formula, space group, case, functional, remark, result
Al₂O₃ (amorphous) on In₂O₃(001) (bixbyite), -, O atom (bonded to 2 Al at 1.70 to 1.72 Å with an angle of 132°; 2.9 Å from the defect's centre; 4.7 Å into the amorphous Al2O3 from the interface) at an O vacancy (charge +2; 1.9 Å into the amorphous Al2O3 from the interface) in a stack, HSE06 ΔSCF, atoms' shifts narrowly missed their lab check; one small model of the interface; includes a wider rearrangement of the stack; includes this model's interface dipole, core-level O 1s binding-energy shift (relative to the mean line inside the bixbyite In2O3 without the defect) -0.12 eV
Rh interstitial in a-Ru₄₆W₂₈N₂₆, -, "optimized from starting points in the largest free-volume pockets, avg. over sites", r2SCAN, "this method missed its lab check; a learned potential made the glass; the glass settled further at some sites; an estimate, as the glass settled further at some sites; single hops understate the barrier to diffusion", saddle-point solution energy of the lowest-barrier hop vs. bulk Rh 1.77 eV
a-InGaZnO (In:Ga:Zn = 2:1:1), -, "O atom (neighbours Zn at 1.98 Å (which has 4 O), In at 2.11 Å (6 O), In at 2.18 Å (6 O), In at 2.19 Å (5 O); 2.28 Å from the defect) at an O vacancy (charge +2; the missing O was bonded to 3 In and 1 Zn; nearest metals In at 2.2 Å, In at 2.4 Å, In at 2.4 Å, Zn at 2.9 Å and Ga at 3.5 Å), spectral broadening 1 eV, measured ZnO peak used as the energy calibration standard", LAK with a full core hole on r2SCAN geometries, not checked against measurements; a learned potential made the glass; includes a lasting rearrangement of the glass, "maximum cross-section σ_max of the 1st of 2 O K-edge absorption peaks 1.20 Mb; σ_peak (O K-edge, 2nd of 2 peaks) 0.96 Mb"
"an SnS-type monolayer of PbSnS2 (Sn and S above, Pb and S below)", -, relaxed from a polar start, LDA, not checked against measurements, "lattice period along the armchair axis 4.090 Å; in-plane lattice constant along zigzag 4.067 Å; thickness from atomic positions (z_max − z_min) 2.84 Å; off-centre shift of the cations in the armchair direction 0.099 Å; in-plane polarization P_2D 94 pC/m; electrostatic potential jump across the slab, top minus bottom vacuum -0.672 V"
cyclo[CH₂CH₂CHCHCH] on D0₂₃ ZrAl₃(110) with Al termination, -, -, rev-vdW-DF2, this method missed its lab check, formation energy relative to CH₄(g) and H₂(g) 4.26 eV
"Ge(100)-(2×1), with one OH and one H on each dimer, and every OH on the same side of the row", -, "Si atom (in Cl5Si2; bonded to 2 Cl and Si, and to O of the surface) of the adsorbed product of the step O-H* + Si2Cl6 → O-Si(SiCl3)Cl2* + HCl (SiCl3 = trichlorosilyl), coverage 0.78 per nm²", HSE06 ΔSCF on r2SCAN+rVV10 geometries, not checked against measurements; the product may have lower forms, Si 2p3/2 binding energy shift relative to Si bonded to 3 Cl and Si in gas-phase Si₂Cl₆ -1.91 eV
the aqueous cleavage of the Si-N bond of Si(NH2)(OH)2-NHSiH3 (a cluster model of silicon nitride) by H2F3⁻, -, "3 further explicit waters, etchant at 1 mol/L, associative path", ωB97M-V/SMD//B3LYP-D4, this method missed its lab check, electronic energy of the pre-reaction complex with respect to the separated reactants -74.9 kJ mol⁻¹; electronic energy ΔE of the first TS (formation of the silicon-fluorine bond) with the isolated reactants as zero -68.7 kJ mol⁻¹; electronic energy of the first intermediate (adduct) relative to the separated reactants -131.7 kJ mol⁻¹; ΔE_elec of the H-transfer transition state TS2 vs. separated reactants -87.6 kJ mol⁻¹; ΔE_elec of INT2 (adduct) vs. separated reactants -129.1 kJ mol⁻¹; electronic energy ΔE of the third TS (rupture of the Si–N bond) measured from the isolated reactants -92.9 kJ mol⁻¹
bare Mo(110) surface, -, "C atom (bonded to 2 H, C and Si) of intact adsorbed (3-aminopropyl)triethoxysilane, 0.65 nm⁻² coverage", r2SCAN on r2SCAN+rVV10 geometries, -, ground-state QTAIM charge of C -0.78 e; Bader charge of C with the core hole (hole charge included) -1.38 e; adsorbate Bader electron gain in the core-hole state (overstates charge transfer) 0.62
monoclinic hafnium(IV) oxide, P2₁/c, "La_Hf–Cuᵢ pair, charge +1, spin 1/2, about C1 symmetry, nucleus: Cu with 4 O at 1.91 to 1.92 Å and 2 Hf at 2.56 Å, part of the defect and with the most spin", HSE06, -, net spin within the atom's Voronoi cell 0.633 electrons; PAW-sphere s spin population of the atom -0.001 electrons; atomic p spin population ρ_p (PAW sphere) -0.006 electrons; N_d↑ − N_d↓ in the atom's PAW sphere 0.655 electrons
gas-phase dissociative electron attachment e⁻ + AsMe2(OtBu) → AsMe2⁻ + OtBu, -, -, B2GP-PLYP-D3(BJ)//ωB97X-D3(BJ), not checked against measurements, thermochemical threshold E_th(0 K) 2.58 eV
an As dangling bond (backed by two Ga and one In) with added Cl near the interface of Al2O3 on In0.5Ga0.5As(110), -, "1.0 Å into the In0.5Ga0.5As from interface 2, the lower (110) face of In0.5Ga0.5As against Al2O3", HISS, "one site in one model; the site was built around H, so may be tight; a lower structure may be missing; the passivant doesn't stay bonded at the defect; the defect moves or rebonds away from this site; not checked against measurements", "Cl binding energy at fixed charge state q = -1 (free-atom reference, positive = bound) 0.27 eV"
"loss of F from SiF₄* giving SiF₃* + F* on Si-terminated MnP-type RhSi(011), axes b < a < c, pre-dosed with 15.2 Si per nm²", -, in-plane cell area 1.58 nm², rev-vdW-DF2, this method missed its lab check on clean surfaces' barriers, "activation barrier relative to the adsorbed reactant 0.83 eV; reverse barrier referenced to the products adsorbed separately 1.54 eV; E_a,app (from the gas-phase reactant) 0.58 eV"
tetragonal (P42/nmc) Hf₀.₅Zr₀.₅O₂ with Se on 1.56% of the anion sites, -, "zero pressure, one Hf₁₆Zr₁₆O₆₃Se SQS", r2SCAN+rVV10, "this method missed its lab check; the tetragonal cell is distorted, and is tetragonal only on average", energy above the polar orthorhombic phase (Pca2_1) 53.5 meV per formula unit
polar orthorhombic (Pca21) Hf0.5Zr0.5O2, -, "(101) film at -3% biaxial strain, one quasi-random Hf16Zr16O64 cell, uniform polarization reversal with oxygen crossing the cation planes, through Pbcm", r2SCAN, the same calculation in r2SCAN+rVV10 missed its lab check; real films switch at far lower fields, "intrinsic coercive field from the maximum slope of the switching path, forward 13.7 MV/cm; backward intrinsic coercive field (maximum-slope estimate from the switching path) 13.8 MV/cm"
alpha-Al2O3, R-3c, "Ca on Al's site next to N on O's site, charge +1, spin 1/2, about C1 symmetry, nucleus: O with 1 N at 1.42 Å and 2 Al at 1.87 to 2.07 Å, 1.42 Å from the atom with the most spin", r2SCAN on HSE06 geometries, this charge is never the stable one; in a test radical the isotropic part was over 25% off the all-electron value, isotropic hyperfine parameter a for ¹⁷O -15.0 MHz; A_dip(¹⁷O) (A∥ = A_iso + 2A_dip) -15.4 MHz
(101̄0) surface of AlN with one NH₂ group on each outermost aluminum atom and one hydrogen atom on each outermost nitrogen atom, -, "reaction N-AlH2(NMe3)* + NH3 → N-AlH(NH2)(NMe3)* + H2 (co-reactant's ligand exchange; following N-H* + AlH3(NMe3) → N-AlH2(NMe3)* + H2; the grafted Al is bonded to one N and two NH2 of the surface), in-plane supercell area of 0.93 nm²", rev-vdW-DF2//r2SCAN+rVV10, r2SCAN+rVV10 missed its lab check on barriers, "barrier height ΔE‡ referenced to the adsorbed reactant state 0.67 eV; transition-state energy relative to the separated reactants 0.26 eV; reverse barrier from the adsorbed products 1.01 eV; overall activation energy (maximum energy increase from any state to any later state, including desorption) 0.67 eV"
bare (010) β-Ga₂O₃, -, "surface Ga atom (bonded to 5 O, and to O of the adsorbate; 1.6 Å below the adsorbate-free surface's top heavy atom) beside intact adsorbed acetic acid, 0.73 nm⁻² coverage", r2SCAN+rVV10, "the surface is metastable, as it has a lower form; at best metastable, as a reacted form is lower; a bond of the surface opens", min. Ga-O bond distance 1.89 Å; largest bonded Ga–O distance 2.13 Å; bond length between surface Ga and adsorbate O 2.27 Å
monoclinic zirconium(IV) oxide, P2₁/c, "Y_Zr center, spin state with total moment 2 μB for defect charge +1 and 1 μB for defect charge 0, metastable form of the defect at charge 0", DD-r2SCAN, "the same atoms are lower as another defect; the carrier changes its orbital on the way; the host also self-traps holes; from an extrapolated curve; such barriers missed their lab check, and real ones can be far lower", "classical barrier to hole trapping by the defect in charge state 0, from configuration-coordinate curves 0.02 eV; non-radiative hole-capture barrier by Marcus theory, starting from charge state 0 0.03 eV"
"calcium and germanium co-doped AlN, rocksalt phase, at 25% and 25% of the cation sites, respectively", -, "zero pressure, one Al₂₄Ca₁₂Ge₁₂N₄₈ SQS", HSE06 on r2SCAN+rVV10 geometries, this method missed its lab check, computed E_gap (counting any defect levels) 2.92 eV
an O vacancy with added 2 F near the interface of amorphous SiO2 on amorphous InGaZnO4, -, 0.3 Å into the amorphous SiO2 from interface 1, HSE06, one site in one model; a nearby site is lower; a lower state of another sort isn't counted; not checked against measurements, "E_b (positive = bound) vs. 2 isolated interstitial F atoms 3.8 Å into a-SiO₂, E_F at the VBM of a-InGaZnO₄ 4.66 eV"
short-circuited Pt(111)/wurtzite Al₀.₆₇Sc₀.₃₃N(0001)/Pt(111) capacitor, -, "8 cation planes thick, ordered alloy with zigzag chains of the rarer cation, fcc Pt strained to fit the film, abrupt single-domain model, with Ru in place of the metal of the electrode's first plane at its top interface, polarized toward the top interface, at the interface that the polarization points away from", r2SCAN+rVV10, not checked against measurements, "interfacial Al–Pt contact density (Al in the film, Pt in the electrode) 21.7 per nm²; shortest distance from a film aluminum atom to an electrode platinum atom 3.01 Å; interatomic distance averaged over Al(film)···Pt(electrode) contacts 3.05 Å"
bare RuAl(110), -, "Ru atom (bonded to 6 C, and to 2 Ru and 2 Al of the surface) of intact adsorbed RuCp2, coverage 1.00 per nm²", PBEsol ΔSCF on r2SCAN+rVV10 geometries, "its lab check passed, but had no case like this; partly dissociated, with a bond stretched by over 18%; its calibration, in a metal, may not carry over; at best metastable, as a reacted form is lower; less sure for a transition metal in a compound", Ru 3d5/2 core-level binding energy relative to E_F (calibrated against one experimental peak) 279.64 eV
SiC, P63mc, "interstitial N at the C core of the Frank partial of vacancy type, 4H polytype, Burgers vector 1/4[0001], line along ⟨11-20⟩, fault plane (0001), lowest core structure found, one defect per 12.3 Å of line", HSE06 on r2SCAN geometries, "the same calculation in r2SCAN missed its lab check in Si; the clean core has a lower form, which was corrected for; the core shifts or is rebuilt, so it depends on the defects' spacing", "defect–dislocation interaction energy, attraction counted as positive, Fermi energy 0.74 eV above the valence band edge 4.96 eV; defect–dislocation interaction energy, attraction counted as positive, Fermi energy 2.27 eV above the valence band edge 3.93 eV"
gas-phase InH₂(CH₃)···AlH₃ adduct formed prior to ligand exchange to InH₃ and AlH₂(CH₃), -, singlet state, PBE0-D3(BJ)//ωB97X-D3(BJ), not checked against measurements, enthalpy change from the free reactants at 298 K -126.9 kJ mol⁻¹
short-circuited W(110)/wurtzite Ga₀.₆₇Sc₀.₃₃N(0001)/W(110) capacitor, -, "8 cation planes thick, ordered alloy with zigzag chains of the rarer cation, bcc W strained to fit the film, single domain, at the interface that the polarization points toward", r2SCAN+rVV10, not checked against measurements; an interface reacted, interplanar distance from the film's interfacial cation layer to the nearest electrode plane 2.54 Å; vertical buckling in the electrode's terminating layer at the interface 0.46 Å; σ_Bader (electrode half next to the interface) -0.81 e/nm²; average net Bader charge of the outermost N in the film -1.65 e; furthest extent of the film's nitrogen beyond its last cation layer towards the electrode -0.25 Å
amorphous Si₃N₄ slab with 4.3 F/nm² and 4.3 NH/nm² on its surface, -, "C atom (bonded to H and 2 C; one of 3 alike) of intact adsorbed pyridine, 0.86 nm⁻² coverage", r2SCAN ΔSCF on r2SCAN+rVV10 geometries, "its lab check passed, but had no case like this; one small patch, and a learned potential made the glass; the surface is metastable, as it has a lower form; less sure, as electrons probably drifted into a level that the hole pulls down", "C 1s BE (vs. E_vac of the adsorbate-free surface, one-point calibration to experiment) 291.20 eV"
amorphous GaZnO_x (Ga/Zn = 1/2), -, "Zn atom (bonded to 4 O; 2.81 Å from the defect) at interstitial H (charge +1; as a hydroxyl; nearest metals Zn at 2.5 Å, Zn at 2.5 Å, Zn at 2.5 Å, Zn at 2.8 Å and Zn at 2.8 Å)", LAK on r2SCAN geometries, such values missed their lab check; a learned potential made the glass, QCC C_Q for Zn-67 -21.1 MHz
aqueous cleavage of the Si-As bond of SiH2(OH)-AsH2 (a cluster model of arsenic-doped silicon) by water (helped by NH3), -, "3 extra explicit H2O, [etchant] = 1 M, associative pathway", ωB97M-V/C-PCM//B3LYP-D4, this method missed its lab check, "relative Gibbs energy of the post-reaction complex (25 °C, separated reactants as zero) -33.8 kJ mol⁻¹"
diffusion of the pair of substitutional O and a vacancy on N sites along the (0001) twin boundary in WC-type TaN, -, -, PBEsol, not checked against measurements, "E_m along [112̄0] 3.74 eV; E_m along [1̄100] 3.74 eV; lowest activation energy for migration along the boundary minus that in the bulk 0.08 eV; migration barrier in the easiest direction minus the bulk's, plus the segregation energy -1.81 eV"
CH3CHI adsorbed on Ir(111) precovered with 1.9 (Cp) per nm², -, 1.61 nm² cell, rev-vdW-DF2, this method missed its lab check on clean surfaces; the layer has a lower arrangement that the search missed, "ΔE_form with CH₄, HI and H₂ gases as the energy reference 0.64 eV"
substitutional C on the Si site with added H near the SiO₂/4H-SiC{0001} interface, -, "depth 1.4 Å in the 4H-SiC, SiO₂ on C-face (0001̄), interface 2", HSE06, one site in one model; its depth differs with its charge, M_tot (spin) for charge state +3 0.00 μ_B
vdW heterojunction of 1L MgCl₂ on 1L PtSe₂ with antiparallel AbC-BaC stacking order, -, "anion positions in capital letters, lowest plane first, strained to remove the lattice mismatch", optB86b-vdW, not checked against measurements, VB edge position relative to E_vac on the upper side -5.581 eV; vacuum-aligned CBM (top-side vacuum reference) -4.284 eV